{"compound": "a 6-atom In cluster on α-cristobalite SiO2(101) with 4.9 F per nm²", "system": "unreacted with the surface", "method": "DFT-PBEsol", "remark": "the same calculation in r2SCAN+rVV10 missed its lab check; the program warned about an electronic state; the flat form isn't level", "energy of the heaped or upright form less the flat-lying form [eV]": -0.35}
{"compound": "Rh6 cluster on Pt(111)", "system": "non-reacted adsorption configuration", "method": "DFT-PBEsol", "remark": "the same calculation in r2SCAN+rVV10 missed its lab check; the program warned about an electronic state; its magnetic state differs between methods", "energy of the heaped or upright form less the flat-lying form [eV]": 0.96}
{"compound": "adsorbed tungsten cluster of 6 atoms on single-layer WSe2", "system": "non-reacted adsorption configuration", "method": "HSE06+D3(BJ)//r²SCAN+rVV10", "remark": "the same calculation in r2SCAN+rVV10 missed its lab check", "energy of the heaped or upright form less the flat-lying form [eV]": -2.53}
{"compound": "a 4-atom Ta cluster on hydroxylated α-Al2O3(0001), with 15.3 bridging OH per nm²", "system": "unreacted with the surface", "method": "DFT-PBEsol", "remark": "the same calculation in r2SCAN+rVV10 missed its lab check; rests on an intact structure that is metastable against reacting with the surface; the flat form isn't level", "energy of the heaped or upright form less the flat-lying form [eV]": -0.52}
{"compound": "a 2-atom Ru cluster on Si(111), with one CH3 on each top Si atom", "system": "unreacted with the surface", "method": "r²SCAN+rVV10", "remark": "this method missed its lab check; may include a change of the surface itself; a much lower form may have been missed; rests on an intact structure that is metastable against reacting with the surface; the flat form isn't level", "energy of the heaped or upright form less the flat-lying form [eV]": -0.03}
{"compound": "a 3-atom Mo cluster on TiN(111), with a full layer of NH in the places of the next N", "system": "unreacted with the surface", "method": "DFT-PBEsol", "remark": "the same calculation in r2SCAN+rVV10 missed its lab check; rests on an intact structure that is metastable against reacting with the surface; an idealized termination", "energy of the heaped or upright form less the flat-lying form [eV]": -0.42}
{"compound": "a 5-atom W cluster on bare GaN(10-10)", "system": "unreacted with the surface", "method": "DFT-PBEsol", "remark": "the same calculation in r2SCAN+rVV10 missed its lab check; a larger cell may hold a lower, longer shape; rests on an intact structure that is metastable against reacting with the surface", "energy of the heaped or upright form less the flat-lying form [eV]": 0.69}
{"compound": "4-atom Ir nanocluster on a bare rutile TiO2(110) support", "system": "non-reacted adsorption configuration", "method": "r²SCAN+rVV10", "remark": "this method missed its lab check; depends on the slab's thickness", "energy of the heaped or upright form less the flat-lying form [eV]": 0.26}
{"compound": "Pt2 cluster on Ru(0001)", "system": "non-reacted adsorption configuration", "method": "r²SCAN+rVV10", "remark": "this method missed its lab check", "energy of the heaped or upright form less the flat-lying form [eV]": 2.85}
{"compound": "In_6 on monolayer h-BN", "system": "non-reacted adsorption configuration", "method": "HSE06+D3(BJ)//r²SCAN+rVV10", "remark": "the same calculation in r2SCAN+rVV10 missed its lab check", "energy of the heaped or upright form less the flat-lying form [eV]": -0.09}
{"compound": "adsorbed silver cluster of 4 atoms on single-layer WS2", "system": "non-reacted adsorption configuration", "method": "DFT-PBEsol", "remark": "the same calculation in r2SCAN+rVV10 missed its lab check", "energy of the heaped or upright form less the flat-lying form [eV]": -0.18}
{"compound": "Ru_5 on clean TaC(100)", "system": "non-reacted adsorption configuration", "method": "DFT-PBEsol", "remark": "the same calculation in r2SCAN+rVV10 missed its lab check", "energy of the heaped or upright form less the flat-lying form [eV]": -0.01}
{"compound": "cluster of 3 ruthenium atoms on an octahedrally coordinated (1T) SnS2 monolayer", "system": "non-reacted adsorption configuration", "method": "DFT-PBEsol", "remark": "the same calculation in r2SCAN+rVV10 missed its lab check; a much lower form may have been missed; rests on an intact structure that is metastable against reacting with the surface; its magnetic state differs between methods; the flat form isn't level", "energy of the heaped or upright form less the flat-lying form [eV]": 0.79}
{"compound": "cluster of 4 nickel atoms on an octahedrally coordinated (1T) HfS2 monolayer", "system": "non-reacted adsorption configuration", "method": "DFT-PBEsol", "remark": "the same calculation in r2SCAN+rVV10 missed its lab check", "energy of the heaped or upright form less the flat-lying form [eV]": 2.91}
{"compound": "Pt4 cluster on Ir(111)", "system": "non-reacted adsorption configuration", "method": "RPBE", "remark": "the same calculation in r2SCAN+rVV10 missed its lab check; a larger cell may hold a lower, longer shape", "energy of the heaped or upright form less the flat-lying form [eV]": 0.64}
{"compound": "2-atom Mo cluster on hydroxylated monoclinic HfO2(-111), with 2.3 terminal OH and 2.3 bridging OH per nm²", "system": "non-reacted adsorption configuration", "method": "r²SCAN+rVV10", "remark": "this method missed its lab check", "energy of the heaped or upright form less the flat-lying form [eV]": 1.14}
{"compound": "a 3-atom Rh cluster on bare TiC(100)", "system": "unreacted with the surface", "method": "r²SCAN+rVV10", "remark": "this method missed its lab check; rests on an intact structure that is metastable against reacting with the surface", "energy of the heaped or upright form less the flat-lying form [eV]": 1.79}
{"compound": "a 3-atom Mo cluster on a free monolayer of MoS2, with one top S in 16 missing", "system": "unreacted with the surface", "method": "r²SCAN+rVV10", "remark": "this method missed its lab check; rests on an intact structure that is metastable against reacting with the surface; the flat form isn't level", "energy of the heaped or upright form less the flat-lying form [eV]": 0.77}
{"compound": "a 4-atom Pt cluster on bare ZrN(100)", "system": "unreacted with the surface", "method": "DFT-PBEsol", "remark": "the same calculation in r2SCAN+rVV10 missed its lab check", "energy of the heaped or upright form less the flat-lying form [eV]": -0.36}
{"compound": "a 2-atom Au cluster on θ-TaN(0001), with a full layer of NH in the places of the next N", "system": "unreacted with the surface", "method": "DFT-PBEsol", "remark": "the same calculation in r2SCAN+rVV10 missed its lab check; an idealized termination", "energy of the heaped or upright form less the flat-lying form [eV]": -0.38}
{"compound": "Al_6 on clean MgO(100)", "system": "non-reacted adsorption configuration", "method": "HSE06+D3(BJ)//r²SCAN+rVV10", "remark": "the same calculation in r2SCAN+rVV10 missed its lab check", "energy of the heaped or upright form less the flat-lying form [eV]": 0.15}
{"compound": "Cu_6 on clean AlN(10-10)", "system": "non-reacted adsorption configuration", "method": "rev-vdW-DF2", "remark": "the same calculation in r2SCAN+rVV10 missed its lab check; the flat form isn't level", "energy of the heaped or upright form less the flat-lying form [eV]": 0.15}
{"compound": "Cu_2/β-Si3N4(10-10) with surface NH2 and NH densities of 4.5 and 4.5 nm⁻², respectively", "system": "non-reacted adsorption configuration", "method": "rev-vdW-DF2", "remark": "the same calculation in r2SCAN+rVV10 missed its lab check; may include a change of the surface itself; an atom lies within the surface", "energy of the heaped or upright form less the flat-lying form [eV]": 0.19}
{"compound": "Cu6 cluster on Cu(100)", "system": "non-reacted adsorption configuration", "method": "RPBE", "remark": "the same calculation in r2SCAN+rVV10 missed its lab check; a larger cell may hold a lower, longer shape", "energy of the heaped or upright form less the flat-lying form [eV]": 0.54}
{"compound": "Ti6 cluster on Ta(110)", "system": "non-reacted adsorption configuration", "method": "r²SCAN+rVV10", "remark": "this method missed its lab check", "energy of the heaped or upright form less the flat-lying form [eV]": 1.57}
{"compound": "a 6-atom Ir cluster on Mo(110)", "system": "unreacted with the surface", "method": "DFT-PBEsol", "remark": "the same calculation in r2SCAN+rVV10 missed its lab check", "energy of the heaped or upright form less the flat-lying form [eV]": 2.75}